| Compound | Case | Theory | Remark | Core-level Hf 4f7/2 binding energy (from the vacuum level of the adsorbate-free surface, calibrated to one measured line) [eV] |
|---|---|---|---|---|
| bare monoclinic-phase HfO₂ (1̄11) substrate | surface Hf atom (bonded to 6 O, and to N of the adsorbate; 0.9 Å below the adsorbate-free surface's top heavy atom; one of 3 alike) beside the adsorbed product of the step HfCp(NMe2)3 → Hf(C5H5)(NMe2)2* + NMe2*, coverage 0.76 per nm² | HSE06 ΔSCF on r2SCAN+rVV10 geometries | its lab check passed, but had no case like this; its calibration, in a metal, may not carry over; the product may have lower forms; less sure for a transition metal in a compound | 21.45 |
| α-cristobalite SiO2(101) with 4.9 single silanols per nm² | Hf atom (in Cl2HHfO; bonded to O and 2 Cl, and to 2 O of the surface) of the adsorbed product of the step O-HfCl3* + H2O → O-HfCl2(OH)* + HCl (earlier: HfCl4 binds at O-H and loses Cl as HCl), coverage 0.61 per nm² | HSE06 ΔSCF on r2SCAN+rVV10 geometries | its lab check passed, but had no case like this; its calibration, in a metal, may not carry over; the product may have lower forms; less sure for a transition metal in a compound | 23.33 |